First-principles data

KSbP₂Se₆ [P2₁] | r²SCAN with spin–orbit coupling | hole-band spin splitting: 35 meV | valence-band linear Rashba/Dresselhaus spin-splitting coefficient: 0.30 eV Å | spin-orbit-induced spin splitting in the conduction band: 84 meV
Mg₃HfTi₂N₆ [C2/m] | GW (G0W0@r²SCAN) | Z factor at the valence band edge: 0.76 | quasi-particle pole strength at the conduction band bottom: 0.76